{"compound": "Sc3RhNi2", "space_group": "P4/mmm", "method": "r2SCAN", "unit-cell parameter a [Å]": 3.163, "lattice constant c [Å]": 9.552, "D_calc [g/cm^3]": 6.171, "avg. NN distance rNN [Å]": 2.739, "separation of the closest pair of atoms [Å]": 2.732}